Relaxed structures from a DFT study of the etch step (*Ge)GeF3 + HF(g) + NH3(g) → *GeH + GeF4(g) + NH3(g) (HF breaking the last Ge-Ge back bond, with NH3 as the proton's relay; once the site has reacted with 2 HF) on Ge(111), with one H on each top Ge atom

They can include metastable forms, forms that only their symmetry keeps from distorting, and reference structures, such as a clean host or a free molecule. Many lattices were held, and may come from another functional. Learned potentials proposed many of the starting structures, and made any amorphous part.

A slab (3 F, 54 Ge and 19 H atoms), relaxed in r2SCAN+rVV10 with the first 27 atoms held:
76
Lattice="11.9997 0 0 -5.9999 10.3921 0 0 0 30" pbc="T T F"
H 0 0 6
H 4 0 6
H 8 0 6
H -2 3.464 6
H 2 3.464 6
H 6 3.464 6
H -4 6.928 6
H 0 6.928 6
H 4 6.928 6
Ge 0 0 7.541
Ge 4 0 7.541
Ge 8 0 7.541
Ge -2 3.464 7.541
Ge 2 3.464 7.541
Ge 6 3.464 7.541
Ge -4 6.928 7.541
Ge 0 6.928 7.541
Ge 4 6.928 7.541
Ge 0 2.309 8.358
Ge 4 2.309 8.358
Ge 8 2.309 8.358
Ge -2 5.773 8.358
Ge 2 5.773 8.358
Ge 6 5.773 8.358
Ge -4 9.237 8.358
Ge 0 9.237 8.358
Ge 4 9.237 8.358
Ge 0.015 2.319 10.794
Ge 4.007 2.292 10.778
Ge 8.015 2.317 10.795
Ge -1.993 5.774 10.799
Ge 2.008 5.782 10.794
Ge 5.999 5.752 10.815
Ge -4.044 9.211 10.836
Ge 3.979 9.248 10.805
Ge -0.037 9.257 10.761
Ge 1.949 8.114 11.545
Ge 2.011 1.149 11.603
Ge 6.018 1.158 11.598
Ge 10.02 1.167 11.616
Ge 0.017 4.627 11.618
Ge 4 4.588 11.602
Ge 8.014 4.621 11.638
Ge -2.004 8.083 11.61
Ge 5.927 8.042 11.714
Ge 6.077 1.149 14.03
Ge 2.094 1.208 14.033
Ge 4.086 4.49 14.032
Ge -1.891 8.099 14.044
Ge 1.978 8.168 13.953
Ge 10.059 1.186 14.057
Ge 0.058 4.639 14.063
Ge 8.04 4.631 14.086
H 3.319 7.469 14.199
Ge 6.178 8.196 14.216
H 4.15 5.972 14.452
Ge 4.074 0.016 14.83
Ge 8.067 0.02 14.835
Ge 0.097 6.944 14.847
Ge 0.105 0.143 14.886
Ge 6.082 3.413 14.873
Ge -1.943 3.492 14.854
Ge 2.053 3.489 14.864
Ge -3.836 6.937 14.891
Ge 4.961 7.346 16.201
H 4.064 0.016 16.378
H 0.11 0.225 16.425
H 6.063 3.312 16.409
H -1.941 3.473 16.402
H 2.055 3.453 16.409
H -3.796 6.932 16.436
H 0.096 6.978 16.391
H 2.037 10.372 16.379
F 3.276 7.264 16.638
F 5.527 5.79 16.752
F 5.55 8.359 17.487

A slab (4 F, 54 Ge, 23 H and 1 N atoms), relaxed in r2SCAN+rVV10 with the first 27 atoms held:
82
Lattice="11.9997 0 0 -5.9999 10.3921 0 0 0 30" pbc="T T F"
H 0 0 6
H 4 0 6
H 8 0 6
H -2 3.464 6
H 2 3.464 6
H 6 3.464 6
H -4 6.928 6
H 0 6.928 6
H 4 6.928 6
Ge 0 0 7.541
Ge 4 0 7.541
Ge 8 0 7.541
Ge -2 3.464 7.541
Ge 2 3.464 7.541
Ge 6 3.464 7.541
Ge -4 6.928 7.541
Ge 0 6.928 7.541
Ge 4 6.928 7.541
Ge 0 2.309 8.358
Ge 4 2.309 8.358
Ge 8 2.309 8.358
Ge -2 5.773 8.358
Ge 2 5.773 8.358
Ge 6 5.773 8.358
Ge -4 9.237 8.358
Ge 0 9.237 8.358
Ge 4 9.237 8.358
Ge 0 2.306 10.794
Ge 3.991 2.287 10.779
Ge 8.005 2.312 10.795
Ge -1.999 5.775 10.794
Ge 1.997 5.779 10.8
Ge 6.002 5.794 10.797
Ge -4.024 9.216 10.807
Ge 0.012 9.232 10.796
Ge 4.024 9.229 10.806
Ge 1.995 1.137 11.612
Ge 6.002 1.158 11.598
Ge 10.003 1.151 11.615
Ge 0.002 4.615 11.61
Ge 4.002 4.597 11.553
Ge 7.999 4.623 11.604
Ge -1.994 8.09 11.601
Ge 2.018 8.089 11.638
Ge 5.991 8.071 11.713
Ge 5.991 1.189 14.042
Ge 3.959 4.496 13.969
Ge 8.037 4.688 14.044
Ge -1.968 8.101 14.038
Ge 1.973 1.111 14.055
Ge 10.049 1.157 14.057
Ge 0.006 4.617 14.055
Ge 1.935 8.174 14.091
Ge 5.803 7.953 14.164
H 3.913 5.959 14.444
H 3.249 7.588 14.668
Ge 4.009 0.013 14.837
Ge 7.995 0.093 14.823
Ge 1.978 3.405 14.83
Ge -1.998 3.469 14.835
Ge 6.026 3.502 14.768
Ge -0.007 6.926 14.84
Ge -4.007 7.029 14.775
Ge 6.014 10.297 14.823
H 5.147 6.853 15.837
H 5.983 3.535 16.345
H -3.933 6.94 16.343
H 0.018 0.017 16.38
H 4.028 0.001 16.39
H 7.984 0.148 16.378
H 2.03 3.447 16.385
H -1.997 3.475 16.39
H -0.083 6.893 16.392
H 5.477 5.388 16.701
N 5.036 6.311 16.797
H 4.042 6.195 17.005
H 5.497 6.853 17.524
F 2.221 6.532 17.761
F 3.546 8.861 17.919
F 0.692 8.913 18.007
Ge 2.111 8.105 18.424
F 2.173 7.944 20.111

A slab (4 F, 54 Ge, 23 H and 1 N atoms), relaxed in r2SCAN+rVV10 with the first 27 atoms held:
82
Lattice="11.9997 0 0 -5.9999 10.3921 0 0 0 30" pbc="T T F"
H 0 0 6
H 4 0 6
H 8 0 6
H -2 3.464 6
H 2 3.464 6
H 6 3.464 6
H -4 6.928 6
H 0 6.928 6
H 4 6.928 6
Ge 0 0 7.541
Ge 4 0 7.541
Ge 8 0 7.541
Ge -2 3.464 7.541
Ge 2 3.464 7.541
Ge 6 3.464 7.541
Ge -4 6.928 7.541
Ge 0 6.928 7.541
Ge 4 6.928 7.541
Ge 0 2.309 8.358
Ge 4 2.309 8.358
Ge 8 2.309 8.358
Ge -2 5.773 8.358
Ge 2 5.773 8.358
Ge 6 5.773 8.358
Ge -4 9.237 8.358
Ge 0 9.237 8.358
Ge 4 9.237 8.358
Ge -0.001 2.31 10.796
Ge 3.996 2.314 10.788
Ge 8.001 2.312 10.797
Ge -2.003 5.768 10.797
Ge 2 5.772 10.806
Ge 6.002 5.77 10.807
Ge -4.005 9.238 10.786
Ge 0 9.235 10.784
Ge 3.999 9.238 10.805
Ge 2.001 1.153 11.608
Ge 5.997 1.153 11.587
Ge 10.001 1.155 11.621
Ge 0 4.617 11.622
Ge 4.002 4.615 11.63
Ge 8.001 4.617 11.64
Ge -2.002 8.083 11.587
Ge 1.996 8.084 11.62
Ge 6.004 8.081 11.621
Ge 1.998 1.148 14.047
Ge 5.995 1.159 14.015
Ge -2.003 8.083 14.014
Ge 10.001 1.15 14.066
Ge 4.003 4.486 14.071
Ge 0.003 4.616 14.067
Ge 7.997 4.619 14.093
Ge 1.891 8.145 14.059
Ge 6.117 8.136 14.056
H 3.125 7.435 14.635
H 4.89 7.43 14.626
H 3.986 5.905 14.654
Ge 7.971 0.04 14.836
Ge -0.048 6.93 14.837
Ge -1.992 10.386 14.816
Ge 0.018 0.019 14.853
Ge 1.981 3.424 14.858
Ge 6.02 3.418 14.867
Ge -1.994 3.458 14.851
Ge -3.949 6.933 14.861
H 0.047 0.028 16.402
H 7.927 0.079 16.383
H 6.019 3.312 16.407
H -1.982 3.448 16.403
H 1.98 3.396 16.407
H -3.866 6.992 16.402
H -0.105 6.951 16.384
H -1.977 10.375 16.367
H 4.705 5.577 17.013
H 5.575 6.983 17.06
F 3.892 8.611 17.135
F 2.468 6.182 17.15
N 5.582 5.998 17.294
Ge 2.837 7.603 18.007
H 5.698 5.893 18.295
F 1.397 8.451 18.281
F 3.503 7.218 19.518

A slab (4 F, 54 Ge, 23 H and 1 N atoms), relaxed in r2SCAN+rVV10 with the first 27 atoms held:
82
Lattice="11.9997 0 0 -5.9999 10.3921 0 0 0 30" pbc="T T F"
H 0 0 6
H 4 0 6
H 8 0 6
H -2 3.464 6
H 2 3.464 6
H 6 3.464 6
H -4 6.928 6
H 0 6.928 6
H 4 6.928 6
Ge 0 0 7.541
Ge 4 0 7.541
Ge 8 0 7.541
Ge -2 3.464 7.541
Ge 2 3.464 7.541
Ge 6 3.464 7.541
Ge -4 6.928 7.541
Ge 0 6.928 7.541
Ge 4 6.928 7.541
Ge 0 2.309 8.358
Ge 4 2.309 8.358
Ge 8 2.309 8.358
Ge -2 5.773 8.358
Ge 2 5.773 8.358
Ge 6 5.773 8.358
Ge -4 9.237 8.358
Ge 0 9.237 8.358
Ge 4 9.237 8.358
Ge 0.012 2.32 10.795
Ge 4.006 2.289 10.779
Ge 8.015 2.322 10.793
Ge 6.001 5.74 10.813
Ge -1.988 5.773 10.802
Ge 2.001 5.774 10.798
Ge -4.037 9.208 10.835
Ge 3.968 9.245 10.794
Ge -0.027 9.254 10.763
Ge 2.008 1.146 11.6
Ge 6.02 1.158 11.592
Ge 10.015 1.162 11.6
Ge 0.012 4.623 11.643
Ge 3.999 4.585 11.604
Ge 8.021 4.622 11.65
Ge -1.993 8.083 11.614
Ge 1.953 8.103 11.557
Ge 5.916 8.039 11.677
Ge 2.091 1.207 14.03
Ge 6.073 1.157 14.023
Ge 10.042 1.193 14.031
Ge 4.079 4.499 14.037
Ge 1.977 8.164 13.968
Ge 0.049 4.642 14.094
Ge 8.058 4.632 14.102
Ge -1.863 8.105 14.05
Ge 6.208 8.209 14.153
H 3.324 7.489 14.254
H 4.125 5.98 14.467
Ge 4.073 0.023 14.83
Ge 8.06 0.025 14.827
Ge -3.824 6.957 14.849
Ge 0.086 0.144 14.852
Ge 6.082 3.422 14.861
Ge -1.94 3.475 14.883
Ge 2.05 3.485 14.868
Ge 0.106 6.945 14.887
Ge 5.058 7.378 16.203
H 4.066 0.032 16.378
H 8.035 0.006 16.372
H 0.078 0.185 16.396
H 6.064 3.301 16.399
H 2.065 3.439 16.413
H 10.055 3.365 16.419
H 0.129 7.004 16.423
H -3.893 7.057 16.378
F 5.414 5.748 16.76
F 3.415 7.555 16.752
F -2.021 5.728 17.351
F 5.892 8.21 17.507
H -2.873 5.79 17.879
H 7.076 5.331 18.206
N 7.804 5.887 18.646
H 7.44 6.837 18.658
H 7.892 5.579 19.609

A slab (4 F, 54 Ge, 23 H and 1 N atoms), relaxed in r2SCAN+rVV10 with the first 27 atoms held:
82
Lattice="11.9997 0 0 -5.9999 10.3921 0 0 0 30" pbc="T T F"
H 0 0 6
H 4 0 6
H 8 0 6
H -2 3.464 6
H 2 3.464 6
H 6 3.464 6
H -4 6.928 6
H 0 6.928 6
H 4 6.928 6
Ge 0 0 7.541
Ge 4 0 7.541
Ge 8 0 7.541
Ge -2 3.464 7.541
Ge 2 3.464 7.541
Ge 6 3.464 7.541
Ge -4 6.928 7.541
Ge 0 6.928 7.541
Ge 4 6.928 7.541
Ge 0 2.309 8.358
Ge 4 2.309 8.358
Ge 8 2.309 8.358
Ge -2 5.773 8.358
Ge 2 5.773 8.358
Ge 6 5.773 8.358
Ge -4 9.237 8.358
Ge 0 9.237 8.358
Ge 4 9.237 8.358
Ge 0.007 2.322 10.798
Ge 4.001 2.273 10.77
Ge 8.009 2.311 10.789
Ge 5.995 5.737 10.806
Ge -1.985 5.777 10.798
Ge 2.006 5.774 10.795
Ge -4.04 9.207 10.839
Ge -0.016 9.248 10.775
Ge 3.976 9.249 10.8
Ge 2.001 1.146 11.608
Ge 6.013 1.158 11.603
Ge 10.013 1.165 11.615
Ge 0.015 4.629 11.639
Ge 3.996 4.565 11.572
Ge 8.022 4.615 11.613
Ge -1.995 8.086 11.62
Ge 1.974 8.098 11.581
Ge 5.917 8.035 11.685
Ge 2.089 1.24 14.042
Ge 6.064 1.195 14.037
Ge 4.083 4.542 13.99
Ge 1.968 8.197 14
Ge 10.044 1.204 14.053
Ge 8.064 4.628 14.05
Ge 0.051 4.664 14.09
Ge -1.881 8.116 14.061
Ge 6.21 8.207 14.167
H 4.143 6.043 14.307
H 3.285 7.502 14.388
Ge 4.066 0.041 14.832
Ge 8.044 0.063 14.849
Ge 6.072 3.477 14.848
Ge -3.833 6.929 14.831
Ge 0.095 0.152 14.859
Ge -1.938 3.497 14.878
Ge 2.068 3.531 14.861
Ge 0.094 6.966 14.889
Ge 5.02 7.528 16.24
H 4.056 0.045 16.385
H 7.985 0.074 16.389
H 0.083 0.168 16.407
H -1.967 3.437 16.417
H 6.048 3.442 16.39
H 2.093 3.489 16.406
H -3.909 6.882 16.359
H 0.136 7.021 16.425
F 4.713 5.9 16.78
F 3.595 8.356 16.806
F -1.894 5.839 17.418
F 6.134 8.033 17.51
H -2.325 6.596 17.906
H -2.608 8.667 18.3
H -4.003 7.825 18.414
N -3.006 7.788 18.617
H -2.894 7.755 19.625

A slab (4 F, 54 Ge, 23 H and 1 N atoms), relaxed in r2SCAN+rVV10 with the first 27 atoms held:
82
Lattice="11.9997 0 0 -5.9999 10.3921 0 0 0 30" pbc="T T F"
H 0 0 6
H 4 0 6
H 8 0 6
H -2 3.464 6
H 2 3.464 6
H 6 3.464 6
H -4 6.928 6
H 0 6.928 6
H 4 6.928 6
Ge 0 0 7.541
Ge 4 0 7.541
Ge 8 0 7.541
Ge -2 3.464 7.541
Ge 2 3.464 7.541
Ge 6 3.464 7.541
Ge -4 6.928 7.541
Ge 0 6.928 7.541
Ge 4 6.928 7.541
Ge 0 2.309 8.358
Ge 4 2.309 8.358
Ge 8 2.309 8.358
Ge -2 5.773 8.358
Ge 2 5.773 8.358
Ge 6 5.773 8.358
Ge -4 9.237 8.358
Ge 0 9.237 8.358
Ge 4 9.237 8.358
Ge 0.012 2.311 10.802
Ge 3.99 2.254 10.764
Ge 8.011 2.319 10.79
Ge 5.992 5.739 10.803
Ge -1.986 5.782 10.792
Ge 2.009 5.771 10.793
Ge -4.041 9.219 10.839
Ge -0.002 9.248 10.78
Ge 3.986 9.245 10.814
Ge 3.996 4.545 11.543
Ge 6.013 1.166 11.595
Ge 10.009 1.167 11.622
Ge 0.013 4.624 11.616
Ge 8.02 4.627 11.611
Ge -1.995 8.094 11.596
Ge 1.986 8.09 11.609
Ge 1.998 1.147 11.654
Ge 5.934 8.03 11.704
Ge 4.058 4.558 13.949
Ge 6.027 1.222 14.025
Ge -1.906 8.143 14.023
Ge 1.927 8.22 14.042
Ge 2.081 1.243 14.104
Ge 10.029 1.186 14.062
Ge 8.055 4.648 14.051
Ge 0.057 4.654 14.059
H 4.146 6.072 14.174
Ge 6.196 8.189 14.201
H 3.235 7.543 14.512
Ge -1.943 3.498 14.842
Ge 6.047 3.51 14.829
Ge 4.067 0.044 14.859
Ge 0.075 0.141 14.885
Ge 7.998 0.103 14.858
Ge 2.067 3.551 14.883
Ge -3.82 6.942 14.871
Ge 0.04 6.956 14.857
Ge 4.831 7.55 16.181
H 0.001 0.139 16.42
H 7.919 0.129 16.396
H -1.96 3.495 16.39
H 6.004 3.501 16.373
H 2.095 3.575 16.42
H -3.741 6.905 16.411
H 0.01 6.972 16.403
H -1.874 10.389 16.397
F 3.945 6.127 16.655
F 3.8 8.812 16.817
F 2.103 1.148 17.508
F 6.019 7.554 17.488
H 1.555 0.554 18.101
H 6.532 9.134 18.548
N -5.312 10.045 18.977
H 11.772 0.067 19.12
H -4.905 9.891 19.893

A slab (53 Ge and 20 H atoms), relaxed in r2SCAN+rVV10 with the first 27 atoms held:
73
Lattice="11.9997 0 0 -5.9999 10.3921 0 0 0 30" pbc="T T F"
H 0 0 6
H 4 0 6
H 8 0 6
H -2 3.464 6
H 2 3.464 6
H 6 3.464 6
H -4 6.928 6
H 0 6.928 6
H 4 6.928 6
Ge 0 0 7.541
Ge 4 0 7.541
Ge 8 0 7.541
Ge -2 3.464 7.541
Ge 2 3.464 7.541
Ge 6 3.464 7.541
Ge -4 6.928 7.541
Ge 0 6.928 7.541
Ge 4 6.928 7.541
Ge 0 2.309 8.358
Ge 4 2.309 8.358
Ge 8 2.309 8.358
Ge -2 5.773 8.358
Ge 2 5.773 8.358
Ge 6 5.773 8.358
Ge -4 9.237 8.358
Ge 0 9.237 8.358
Ge 4 9.237 8.358
Ge 0.006 2.312 10.803
Ge 3.97 2.281 10.802
Ge 7.99 2.301 10.799
Ge 5.99 5.735 10.79
Ge -1.995 5.773 10.802
Ge 2.005 5.776 10.801
Ge -4.032 9.216 10.784
Ge -0.034 9.222 10.801
Ge 3.967 9.246 10.79
Ge 5.985 1.142 11.606
Ge 10.002 1.16 11.618
Ge 0.01 4.622 11.62
Ge 3.997 4.592 11.611
Ge 8.008 4.611 11.614
Ge 5.948 8.048 11.557
Ge 1.982 8.09 11.611
Ge 1.975 1.13 11.665
Ge -2.03 8.067 11.663
H -4.183 9.132 13.336
Ge 6.554 8.398 13.893
Ge 5.965 1.129 14.044
Ge 4.095 4.588 14.044
Ge 2.016 8.171 14.044
Ge 1.994 1.225 14.137
Ge 9.98 1.188 14.063
Ge 0.056 4.65 14.062
Ge 8.023 4.572 14.059
Ge -1.947 8.038 14.135
H 4.251 6.041 14.543
H 3.34 7.566 14.554
Ge 7.973 0.054 14.846
Ge 6.038 3.404 14.847
Ge -1.944 3.49 14.847
Ge -0.039 0.11 14.947
Ge 2.069 3.546 14.874
Ge -3.922 6.828 14.938
Ge 0.097 6.945 14.872
Ge -2.024 10.375 14.883
H 4.05 0.021 16.433
H 7.972 0.044 16.396
H 6.035 3.404 16.397
H -1.96 3.48 16.398
H 2.054 3.575 16.424
H 0.122 6.912 16.421
H 11.899 0.054 16.491
H 7.999 6.801 16.483
